First-principles data

The (121) surface plane of HoNi2Al5 (Immm) (treated as non-magnetic) was studied in r2SCAN meta-GGA, where its γ_surf equals 1.53 J/m².
Within band alignment in G0W0 (on r2SCAN's bands), the (01-18) surface of CdGaSbTe (R3m) is found to have a G0W0 ionization potential of 5.56 eV and a one-shot GW electron affinity at the most stable facet of 4.83 eV.
CdInPS (R3m) was studied in r2SCAN+rVV10, where its net spin moment equals 0.00 Bohr magnetons per atom.
Ti4TaIr3 (Im-3m) was studied in r2SCAN meta-GGA, where its incompressibility equals 224 GPa.
Nb5C2 (C2/c) was studied in DFT-LDA, where its E_form equals -0.38 eV/atom.
The (111) surface plane of A15 V3Ge (Pm-3n) was studied in r2SCAN meta-GGA, where its E_vac − E_F equals 3.99 eV.
Within r2SCAN meta-GGA, the (110) surface plane of TaRhP (Pnma) is found to have a γ_surf of 1.82 J/m².
dysprosium chromate zircon was studied in r2SCAN+U (remark: 4f moments left out), where its largest local moment equals 0.80 μ_B, its magnetic polarization J equals 0.15 T and its energy by which FM order is favored over the best competing order equals 5 meV per magnetic atom. When DyCrO4 (scheelite, I41/a) is measured, the ordered moment is 9.67 μB (for Dy, 1.2 K, neutron powder diffraction).
Within G₀W₀@r2SCAN, LiBe4P3 (R-3m) is found to have a calculated E_g^dir (G0W0+SOC) of 3.00 eV and a calculated energy difference between the lowest direct and fundamental quasiparticle gaps (G₀W₀ including spin–orbit coupling) of 1.25 eV.
YTi4Co5 (P4/mmm) was studied in r2SCAN meta-GGA, where its cell volume per atom equals 14.4 Å³/atom.
Within r2SCAN meta-GGA, the (0001) surface of Rh2Zn3Sn2 (P63/mmc) is found to have an E_vac − E_F of 4.21 eV.
Within r2SCAN meta-GGA, the (001) surface plane of Zn2GeSiN4 (P2_1) is found to have a γ_surf of 2.00 J/m².